Computed values

[DFT-HSE06] KMnVF6 [P312], -2% biaxial strain in the (0001) plane: lattice constant a = 5.387 Å, lattice constant c = 5.771 Å, density = 2.965 g/cm³, mean distance to the nearest neighbour = 2.045 Å, shortest distance from F to its first shell of neighbours = 1.944 Å, longest distance from F to its first shell of neighbours = 2.118 Å
[DFT-PBEsol] AgInSe2 [R3m, No. 160]: lattice constant a = 4.302 Å, lattice constant c = 20.57 Å, density = 5.751 g/cm³, mean distance to the nearest neighbour = 2.576 Å [expt.: AgInSe2 (chalcopyrite, I-42d): density = 5.82 g/cm³ (298 K)]
[r²SCAN+rVV10] Ge2SbTe2Se [Pm, No. 6]: lattice constant a = 8.508 Å, lattice constant b = 3.890 Å, lattice constant c = 10.40 Å, density = 5.802 g/cm³, mean distance to the nearest neighbour = 2.661 Å, β of the conventional cell = 90.13 °
[DFT-r2SCAN] Bi2FeAlO6 [P4/mmm, No. 123]: lattice constant a = 5.336 Å, lattice constant c = 3.819 Å, density = 9.113 g/cm³, mean distance to the nearest neighbour = 2.039 Å
[DFT-r2SCAN] Pb2CdSnTe4 [Cccm, No. 66], +0.8% uniaxial strain along [100]: lattice constant a = 9.089 Å, lattice constant b = 12.76 Å, lattice constant c = 8.984 Å, density = 7.371 g/cm³, mean distance to the nearest neighbour = 3.142 Å, shortest distance from Sn to its first shell of neighbours = 3.149 Å
[DFT-r2SCAN] ZrCo6Ge4Si2 [P-6m2], +1% biaxial strain in the (0001) plane: lattice constant a = 5.025 Å, lattice constant c = 7.554 Å, density = 7.958 g/cm³, mean distance to the nearest neighbour = 2.399 Å, shortest distance from Zr to its first shell of neighbours = 2.576 Å, longest distance from Zr to its first shell of neighbours = 3.143 Å
[DFT-r2SCAN] WRu3 [Imm2, No. 44], -1.5% uniaxial strain along [001]: lattice constant a = 2.761 Å, lattice constant b = 8.711 Å, lattice constant c = 4.670 Å, density = 14.40 g/cm³, mean distance to the nearest neighbour = 2.670 Å, shortest distance from Ru to its first shell of neighbours = 2.666 Å
[DFT-r2SCAN] Ag3AuCd2O8 [P-1, No. 2], -1.2% biaxial strain in the (010) plane: lattice constant a = 5.829 Å, lattice constant b = 5.937 Å, lattice constant c = 6.432 Å, density = 8.375 g/cm³, mean distance to the nearest neighbour = 2.051 Å, shortest distance from Ag to its first shell of neighbours = 1.996 Å